The band of the C-C stretch of CH3 bonded to C (the lower in wavenumber of 2 such; one mode per cell) at the reacting site after the step AlMe2(OiPr) → AlMe(OiPr)* + Me* on bare Ru(0001) (1.0 nm² cell) was studied in r²SCAN+rVV10 (remark: not checked against measurements; the product may have lower forms), where its absolute IR intensity A per cell (E-field perpendicular to the surface) equals 4.4 km/mol. A surface Hf atom (bonded to 6 O, and to Br of the adsorbate; 1.9 Å below the adsorbate-free surface's top heavy atom) beside intact adsorbed Br2 on hydroxylated monoclinic HfO2(-111) surface (2.3 terminal OH/nm², 2.3 bridging OH/nm²) (adsorbed at an areal density of 0.76/nm²) was studied in r²SCAN ΔSCF on r²SCAN+rVV10 geometries (remark: its lab check passed, but had no case like this; less sure for a transition metal in a compound), where its Hf 4f7/2 core-level shift with respect to the substrate line equals 0.16 eV, its Hf 4f7/2 XPS shift due to initial-state effects, measured from the substrate's own peak equals 0.13 eV and its final-state contribution to the Hf 4f7/2 core-level shift relative to the substrate peak equals 0.03 eV. the aqueous cleavage of the Ge-O bond of Ge(OH)3-OH by water (3 further explicit waters, in pure water, associative path) was studied in ωB97M-V/SMD//B3LYP-D4 (remark: this method missed its lab check), where its relative Gibbs energy of the pre-reactive complex (25 °C, separated reactants as zero) equals 13.8 kJ mol⁻¹, its G_rel of the 1st TS (forming Ge–O bond, 25 °C, zero at separated reactants) equals 32.8 kJ mol⁻¹, its Gibbs free energy of the first intermediate (adduct) relative to the separated reactants at 25 °C equals 30.8 kJ mol⁻¹, its G(INT2, adduct) − G(separated reactants) at 25 °C equals 61.6 kJ mol⁻¹, its free energy of adduct intermediate IM3 with respect to the isolated reactants at 25 °C equals 32.1 kJ mol⁻¹ and its product-complex free energy at 25 °C, referenced to the free reactants equals 12.3 kJ mol⁻¹. the surface reaction TaCl5_ad → TaCl4_ad + Cl_ad on Al-terminated Al3Ta(110) in the presence of 4.3 coadsorbed I per nm² (surface cell area 1.4 nm²) was studied in optB88-vdW//rev-vdW-DF2 (remark: the same calculation in rev-vdW-DF2 missed its lab check on clean surfaces' barriers), where its intrinsic activation energy of the surface step, from the adsorbed reactant equals 0.55 eV. Within PBE0-D3(BJ) on r²SCAN+rVV10 geometries, the reaction Ga-O + NH3 → Ga-NH2 + H-O of one molecule with one Ga-O bond in amorphous-phase InGaZnO4 (at one 2 Å bond chosen for a low-energy saddle point, where the Ga under attack has 5 O neighbours and the leaving O has 2 Ga and 2 In, its other bonds lying at 93°, 100° and 121° to this one) (remark: barely checked against measurements; a learned potential made the glass; other bonds change too; probably about 0.2 eV too low, to judge by coupled cluster on molecules; the search is unsure in glasses with a metal; includes the molecule's move from another atom, where it may react more easily; the attacked bond doesn't fully break) is found to have an energy barrier relative to the most stable pre-reaction complex at the bond of 1.15 eV. the reaction SiH2I2* → SiH2I* + I* on Si-terminated TaSi2(10-12) precovered with 6.5 I per nm² (1.53 nm² cell) was studied in rev-vdW-DF2 (remark: this method missed its lab check on clean surfaces' barriers; the barrier may be far too high, as the path may not begin at the reactant's lowest pose; the layer rearranges into a higher form than its reference, and a lower one may exist; the search may have missed a lower arrangement of the layer; any barrier to entering the layer is left out), where its transition-state energy referenced to the vapour-phase reactant equals 1.75 eV. an intact Si–O bond near the interface between SiO2 and 4H-SiC(11-20) (0.2 Å into the 4H-SiC from interface 1, total charge 0, reaction: Si-O + H2 → Si-H + H-O) was studied in DFT-r2SCAN (remark: one path at one site in one model; only H's modes are counted, with one too many at the saddle; not checked against measurements), where its forward-barrier shift from zero-point motion with hydrogen equals 0.218 eV, its zero-point correction to the forward migration or reaction barrier for ²H equals 0.154 eV, its ΔZPE‡_rev (H) equals 0.025 eV, its zero-point vibrational energy correction to the reverse activation barrier, deuterium isotope equals 0.018 eV, its ZPE correction to the reaction energy (H) equals 0.193 eV and its ZPE correction to the reaction energy (D) equals 0.137 eV. Within r²SCAN+rVV10//rev-vdW-DF2, the reaction CH4* → CH3* + H* on Al/Co-terminated CoAl(110) precovered with 6.6 Al(CH3) per nm² (0.91 nm² cell) (remark: the same calculation in rev-vdW-DF2 missed its lab check on clean surfaces' barriers; the layer rearranges into a higher form than its reference, and a lower one may exist; the barrier may be too high, as the path starts above the reactants' lowest state; the slab's lower magnetic state isn't used) is found to have an ETS − E(separately adsorbed products) of 0.62 eV.